Simulation summary

compound  space group  method  average electron velocity over the first 50 nm at 100 kV/cm [10⁷ cm/s]  electron drift velocity at 100 kV/cm [10⁷ cm/s]
Ga2ZnGeN4  I-42m, no. 121  ensemble Monte Carlo (on r2SCAN's valleys corrected by HSE06)  2.28  2.55